Calculated properties

Compound  Space group  System  Method  Remark  Result
gold  #225  interstitial N at the 60° dislocation with Burgers vector b = 1/2⟨110⟩, Burgers vector 1/2⟨110⟩, line along ⟨110⟩, glide plane (111), one defect per 8.7 Å of line  DFT (PBEsol)  -  distance between N and its closest neighboring atom at the core 2.09 angstrom; Löwdin Q(N), core site -0.99 e; distance from the dislocation core center to the most stable site 4.9 angstrom; Voronoi excess volume of its most favourable core site before segregation 3.1 %
Si(100)-(2×1), with one H on each dimer atom  -  C atom (in C6H18N3V; bonded to 3 H and N; one of 6 alike) of the adsorbed product of the step Si-H* + V(NMe2)4 → Si-V(NMe2)3* + HNMe2, coverage 0.85 per nm²  r2SCAN ΔSCF on r2SCAN+rVV10 geometries  its lab check passed, but had no case like this; the product may have lower forms  binding energy Eb of the carbon 1s level with respect to the vacuum level of the surface without adsorbates (calibrated to one measured line) 290.61 eV
α-aluminum oxide  #167  Au_{i} defect, charge 0, spin 1/2, about C1 symmetry, nucleus: O with 4 Al at 1.84 to 2.10 Å, 2.68 Å from the atom with the most spin  hybrid DFT (HSE06)  this charge is never the stable one  ¹⁷O isotropic hyperfine coupling constant -50.0 MHz; ¹⁷O dipolar hyperfine coupling T (A∥ = a_iso + 2T) -3.99 MHz; CQ(¹⁷O) 2.17 MHz; EFG asymmetry (Vxx − Vyy)/Vzz 0.13; integrated spin magnetization in the atom's Voronoi volume 0.030 electrons; atomic s spin population ρs (PAW sphere) 0.005 electrons
monoclinic hafnia  -  La_{Hf}–Nb_{Hf} center, charge -1, spin 1/2, about C1 symmetry, nucleus: La with 7 O at 2.25 to 2.44 Å, part of the defect, 3.34 Å from the atom with the most spin  r2SCAN on HSE06 geometries  hardly checked against measurements for such a metal; the isotropic part lacks core polarization  ¹³⁹La Fermi contact hyperfine coupling -0.15 MHz; b(¹³⁹La) (A∥ = a_iso + 2b) 0.46 MHz
cubic yttria  #206  Ca_{Y}–N_{O} center, charge +2, spin 1, on the Y site with 6 O at a mean 2.28 Å, about C1 symmetry  DD-PBE0 on HSE06 geometries  such values missed their lab check; not corrected for spin contamination  spin-spin contribution to the zero-field splitting D 37918 MHz; magnitude of the transverse zero-field splitting from dipolar spin-spin coupling alone 266 MHz
a-GaZnO (Ga:Zn = 2:1)  -  O atom (bonded to 3 Ga; 3.88 Å from the defect) at an O vacancy holding two H (charge +2; as one H on metal and a hydroxyl; the missing O was bonded to 2 Ga and 1 Zn; nearest metals Ga at 1.7 Å, Zn at 2.0 Å, Ga at 2.5 Å, Zn at 2.9 Å and Ga at 3.1 Å)  HSE06 on r2SCAN geometries  such values missed their lab check; a learned potential made the glass; includes a lasting rearrangement of the glass  oxygen-17 quadrupolar coupling C_Q 4.49 MHz
germanium monotelluride  #160  polar rhombohedral structure, in tension along [10-11], other stresses relaxed  DFT (r2SCAN)  not checked against measurements; the functionals may not fail in the same way  critical engineering strain εc at peak tensile stress 13.8 %
dissociation of CO from adsorbed Rh(acac)(CO)2, leaving Rh(acac)(CO)* and CO*, on Rh(111) with 11.4 Al per nm² precovered  -  1.57 nm² cell, acac: acetylacetonate  optB88-vdW//rev-vdW-DF2  the same calculation in rev-vdW-DF2 missed its lab check on clean surfaces' barriers; the surface itself rearranges; a bond is so stretched that an adsorbate may be little more than its pieces; it may split as it lands; the layer has a lower arrangement that the search missed; the search may have missed a lower arrangement of the layer  activation energy from the adsorbed reactant 0.72 eV
Ni adatom on W(211)  -  -  transition-state theory on PBEsol  the same calculation in r2SCAN+rVV10 missed its lab check on barriers; the search for paths was incomplete  k_hop per path along the easiest direction (T = 25 °C) 11000 s⁻¹; k_hop per path along the easiest direction (T = 100 °C) 540000 s⁻¹; k_hop per path along the easiest direction (T = 250 °C) 4.7e+07 s⁻¹; k_hop per path along the easiest direction (T = 400 °C) 5.6e+08 s⁻¹
amorphous InGaZnO4 surface carrying 6.9 × 10¹⁴ OH/cm²  -  gain peak (mostly the O-H stretch of OH bonded to Ga and In) in the infrared difference spectrum (after less before, reacting groups only, field normal to the surface, 20 cm-1 line width) of the step O-SiH2(NHtBu)* + H2O → O-SiH2(OH)* + tBuNH2 (earlier: SiH2(NHtBu)2 binds at O-H and loses NHtBu as tBuNH2), 1.2 nm² cell  r2SCAN+rVV10  not checked against measurements; one small patch, and a learned potential made the glass; the product may have lower forms  gain in integrated IR intensity per cell, taken as that of one line of matching height 16 km/mol
MgAl2O4 (amorphous)  -  reaction Al-O + HF → Al-F + H-O of one molecule with one Al-O bond, mean over 3 typical bonds  r2SCAN+rVV10  this method missed its lab check on reaction energies; a learned potential made the glass; the search is unsure in glasses with a metal; many such bonds gave no path; at some sites the attacked bond doesn't fully break; at some sites it includes a lasting rearrangement of the glass  reaction energy ΔE referenced to the isolated molecule and the bare glass, negative if favorable -0.48 eV
Zn_Hf point defect close to the interface of amorphous HfO2 on amorphous InGa3Zn2O8  -  0.1 Å into the amorphous InGa3Zn2O8 from interface 1, at a site bonded to 6 O  hybrid DFT (HSE06)  one site in one model; this method missed its lab check  17O isotropic hyperfine interaction at the main spin-bearing atom, charge state +1 -56.8 MHz